Calculated properties

Ge7S5SeTe (R3m) by PBEsol (remark: doubtful: it relaxed to a cell whose proportions differ from the given one's by over 8%) → cell volume per atom 20.6 Å³/atom
KAlHf2O6 (Amm2) by PBEsol → cell volume per atom 13.7 Å³/atom
HfFeNiSi2 (Cccm) by PBEsol → cell volume per atom 13.2 Å³/atom
Cu2HgPbS4 (I-42m) by PBEsol → cell volume per atom 21.8 Å³/atom